DFT-r2SCAN predicts that neutral antisite Al on the Zn sublattice in Mg₆ZnAl (P6̄m2) (48-atom supercell) has an electronic DOS in a window of about ±0.4 eV centered on the Fermi energy of 0.364 states/eV per atom.